When InO4Ru (P2_1/c, #14) is calculated with vdW-DF-cx (remark: doubtful: it includes the strain energy of another functional's geometry), the formation energy per atom is -1.36 eV per atom.
We ran DFT-LDA on UPtGa (P-62m) (remark: doubtful: it includes the strain energy of another functional's geometry) and found that its formation energy per atom is -0.49 eV per atom.
We ran MS0 on Hf5Ir4Mo (P4/mmm, #123) and found that its formation energy per atom is -0.79 eV per atom.
We ran DFT (PBEsol) on CoInRe (I4mm, #107) and found that its formation energy per atom is 0.21 eV per atom.
When Al2Cu4Ir (R-3m, #166) is calculated with DFT (PBEsol), the formation energy per atom is -0.14 eV per atom.
When AlLa2Si2 (Immm, #71) is calculated with r2SCAN meta-GGA, the formation energy per atom is -0.69 eV per atom.
We ran r2SCAN+rVV10 on Ge3Sb2Se2Te4 (R3m, #160) and found that its formation energy per atom is -0.09 eV per atom.
When Ge2Rh2U (P4/nmm, #129) is calculated with PET-OMat-S (machine-learned potential) (remark: not the ground state), the formation energy per atom is -0.54 eV per atom.
We ran HSE06+D3(BJ) on Hf2Se4Te2Zr (C2/m, #12) (remark: doubtful: it includes the strain energy of another functional's geometry) and found that its formation energy per atom is -1.33 eV per atom.
When In4P (P-3m1) is calculated with RPA@r2SCAN (remark: doubtful: it includes the strain energy of another functional's geometry), the formation energy per atom is -0.01 eV per atom.
When Br6Li2Ru (R-3, #148) is calculated with optPBE-vdW, the formation energy per atom is -1.12 eV per atom.
We ran HSE06 hybrid DFT on IrCo2GeSi2 (Amm2) (remark: doubtful: it relaxed to a cell whose proportions differ from the given one's by over 8%) and found that its formation energy per atom is -0.23 eV per atom.
When CoIn8Zr2 (P4/mmm, #123) is calculated with r2SCAN meta-GGA, the formation energy per atom is -0.22 eV per atom.
We ran DFT (PBEsol) on TaWRuNi5 (Amm2) and found that its formation energy per atom is -0.23 eV per atom.
We ran WC on Ba2In (P-62m) and found that its formation energy per atom is -0.31 eV per atom.
We ran SevenNet-0+D3(BJ) (machine-learned potential) on CdMgO4Sn2 (Pmm2, #25) and found that its formation energy per atom is -1.50 eV per atom.
When BaO4Ru (I4_1/amd, #141) is calculated with r2SCAN meta-GGA, the formation energy per atom is -1.82 eV per atom.
We ran DFT-LDA on S4TaW (P-6m2, #187) (remark: doubtful: it includes the strain energy of another functional's geometry) and found that its formation energy per atom is -1.11 eV per atom.
We ran DFT-LDA on Cu2GeTe4Zn (Ama2, #40) (remark: doubtful: it includes the strain energy of another functional's geometry) and found that its formation energy per atom is -0.08 eV per atom.
When CaRh2Sn7 (I4/mmm, #139) is calculated with r2SCAN+rVV10, the formation energy per atom is -0.39 eV per atom.
When Bi4CdPd3Sr2 (P-4m2, #115) is calculated with DFT (PBEsol), the formation energy per atom is -0.54 eV per atom.
We ran DFT-LDA on Br3K2Tl (Immm, #71) (remark: doubtful: it includes the strain energy of another functional's geometry) and found that its formation energy per atom is -1.64 eV per atom.
When BeCd3Se6Sn2 (P3m1, #156) is calculated with PET-MAD-S 1.6 (machine-learned potential), the formation energy per atom is -0.51 eV per atom.
When SSe3Sn5Te (R3m, #160) is calculated with DFT (PBEsol), the formation energy per atom is -0.41 eV per atom.
We ran r2SCAN meta-GGA on FeNSc3 (Pm-3m, #221) and found that its formation energy per atom is -0.79 eV per atom.
We ran LAK on Pb2Pd2Y (I4/mmm, #139) (remark: doubtful: it relaxed to a cell whose proportions differ from the given one's by over 8%) and found that its formation energy per atom is -0.23 eV per atom.
When HfMgPtZn (P4_2/mmc, #131) is calculated with HSE06 hybrid DFT, the formation energy per atom is -0.66 eV per atom.
When Fe2Ni5Pd (Pbam, #55) is calculated with MACE-MPA-0 (machine-learned potential), the formation energy per atom is -0.07 eV per atom.
When Sc8Se9Te3 (C2, #5) is calculated with r2SCAN meta-GGA, the formation energy per atom is -1.83 eV per atom.
When La4Ni2PdPt (Pmm2, #25) is calculated with OFR2 (remark: doubtful: it includes the strain energy of another functional's geometry), the formation energy per atom is -0.65 eV per atom.
We ran vdW-DF-cx on RbYIn2Br6 (R3) (remark: doubtful: it includes the strain energy of another functional's geometry) and found that its formation energy per atom is -1.66 eV per atom.
We ran PBEsol+D3(BJ) on AlInPSb (P3m1, #156) and found that its formation energy per atom is -0.06 eV per atom.